Au3In4 (space group C2/m), neutral Au-site vacancy (next to 1 Au and 7 In), 28-atom cell by HISS -> density of states within about 0.4 eV of the Fermi level 0.331 states/eV per atom
Zr4SeS (space group C2/m) by r2SCAN (remark: doubtful: the average over energy may be far from the value at the Fermi level itself, and can even change the other way) -> density of states within about 0.4 eV of the Fermi level 0.543 states/eV per atom
ZrMn4In (space group F-43m), W substituting for Zr, 1 in 4 by r2SCAN+rVV10 -> density of states within about 0.4 eV of the Fermi level 0.947 states/eV per atom, spin polarisation near the Fermi level -18.57 %, net spin moment of the cell 35.1 μB, largest spin moment on one atom 3.218 μB
Ta2WMoP4 (space group P-6m2), substitutional Zr on the Ta site, 1 in 8 by OFR2 -> density of states within about 0.4 eV of the Fermi level 0.409 states/eV per atom
NbW2S3Se3 (space group P3m1) by r2SCAN+rVV10 -> density of states within about 0.4 eV of the Fermi level 0.254 states/eV per atom
UCrC2 (space group Pnma) by HSE06 -> density of states within about 0.4 eV of the Fermi level 0.469 states/eV per atom
A15 Mo3Sn (space group Pm-3n) by optB88-vdW -> density of states within about 0.4 eV of the Fermi level 0.584 states/eV per atom
eta2-AlCu (space group C2/m), substitutional Ge on the Cu site (site 3 of 3), 1 in 15 by r2SCAN+SOC -> density of states within about 0.4 eV of the Fermi level 0.233 states/eV per atom
La4AuBr5 (space group C2/m), substitutional I on the Br site (site 2 of 3), 1 in 15 by PBEsol (remark: doubtful: it relaxed to a cell whose proportions differ from the given one's by over 8%) -> density of states within about 0.4 eV of the Fermi level 0.635 states/eV per atom
ordered Zr0.4Ti0.6C (space group R-3m), neutral Ti-site vacancy (site 2 of 2), 40-atom cell by r2SCAN+D3(BJ)-ATM -> density of states within about 0.4 eV of the Fermi level 0.245 states/eV per atom
HfTi3Ni3Si5 (space group Pm), neutral Ti-site vacancy (next to 3 Ni, 7 Si and 2 Ti), 24-atom cell by PBEsol -> density of states within about 0.4 eV of the Fermi level 0.647 states/eV per atom
Ti3AlB4 (space group Pmmm), neutral Ti-site vacancy (12-fold site), 32-atom cell by HSE06 -> density of states within about 0.4 eV of the Fermi level 0.275 states/eV per atom
MoNi7 (space group Fm-3m), substitutional Ta on the Mo site, 1 in 4 by rVV10 -> density of states within about 0.4 eV of the Fermi level 1.402 states/eV per atom, spin polarisation near the Fermi level -19.59 %, net spin moment of the cell 5.986 μB, largest spin moment on one atom 0.702 μB
Ru2Cu7Al3 (space group P3m1), substitutional Zn on the Cu site (next to 4 Al and 10 Cu), 14.3% Zn by rev-vdW-DF2 -> density of states within about 0.4 eV of the Fermi level 0.530 states/eV per atom
CuGePSe (space group R3m), substitutional Bi on the Se site, 1 in 13 by LDA -> density of states within about 0.4 eV of the Fermi level 0.256 states/eV per atom
V2Se3 (space group P21/m), P substituting for Se (3-fold site), 1 in 18 by PBEsol -> density of states within about 0.4 eV of the Fermi level 0.706 states/eV per atom
BaLa3In2 (space group Pmc21), substitutional Pb on the In site (10-fold site), 1 in 8 by MS-PBEl -> density of states within about 0.4 eV of the Fermi level 1.032 states/eV per atom
PtNi2Si3 (space group R3m), Sn substituting for Si (site 1 of 3), 1 in 12 by r2SCAN+SOC -> density of states within about 0.4 eV of the Fermi level 0.387 states/eV per atom
MgNi3 (space group P-4m2), neutral Ni-site vacancy (16-fold site), 24-atom cell by HISS -> density of states within about 0.4 eV of the Fermi level 0.557 states/eV per atom
SnPtGe (space group F-43m), neutral Sn-site vacancy, 24-atom cell by AM05 -> density of states within about 0.4 eV of the Fermi level 0.369 states/eV per atom
lanthanum cuprate (space group Cmce), substitutional Cr on the Cu site, 1 in 4 by HSE06 -> density of states within about 0.4 eV of the Fermi level 0.057 states/eV per atom, spin polarisation near the Fermi level -17.87 %, net spin moment of the cell 2.912 μB, largest spin moment on one atom 2.533 μB
Mo4AlGeC2 (space group P-6m2), substitutional Sb on the Ge site, 1 in 4 by r2SCAN -> density of states within about 0.4 eV of the Fermi level 0.576 states/eV per atom
ZrTi2AgN (space group P4/mmm) by r2SCAN+SOC -> density of states within about 0.4 eV of the Fermi level 0.742 states/eV per atom
U2SbN2 (space group P-3m1), substitutional Se on the Sb site, 1 in 6 by PBEsol -> density of states within about 0.4 eV of the Fermi level 1.766 states/eV per atom, spin polarisation near the Fermi level 62.10 %, net spin moment of the cell 17.97 μB, largest spin moment on one atom 1.194 μB
Co2PtNi9 (space group P4/mmm), substitutional Cu on the Ni site (site 1 of 4), 5.56% Cu by rMS-RPBEl -> density of states within about 0.4 eV of the Fermi level 1.074 states/eV per atom, spin polarisation near the Fermi level -66.03 %, net spin moment of the cell 19.94 μB, largest spin moment on one atom 1.926 μB
Cu3AsS4 (space group P-43m), substitutional vanadium on the As site, 1 in 4 by HSE06 (remark: doubtful: the average over energy may be far from the value at the Fermi level itself, and can even change the other way) -> density of states within about 0.4 eV of the Fermi level 0.028 states/eV per atom
Ta2Nb4Si5 (space group C2/c) by r2SCAN+SOC -> density of states within about 0.4 eV of the Fermi level 0.468 states/eV per atom
Pt3In2 (space group P63/mmc), Sb substituting for In (site 3 of 3), 1 in 16 by r2SCAN+rVV10 -> density of states within about 0.4 eV of the Fermi level 0.236 states/eV per atom
Ru2NiAl2 (space group I4mm), neutral Ni-on-Al antisite defect (14-fold site), 25-atom cell by HSE06 -> density of states within about 0.4 eV of the Fermi level 0.680 states/eV per atom
Ti3Pd4Al (space group Pmma), neutral Ti-on-Al antisite defect, 32-atom cell by r2SCAN -> density of states within about 0.4 eV of the Fermi level 0.790 states/eV per atom, spin polarisation near the Fermi level 22.75 %, net spin moment of the cell 11.22 μB, largest spin moment on one atom 1.005 μB
LaPt3Cu2 (space group P6/mmm) by HISS -> density of states within about 0.4 eV of the Fermi level 0.353 states/eV per atom
CdPtRh2O6 (space group Cmmm), neutral Pt-on-Rh antisite defect, 30-atom cell by r2SCAN -> density of states within about 0.4 eV of the Fermi level 0.541 states/eV per atom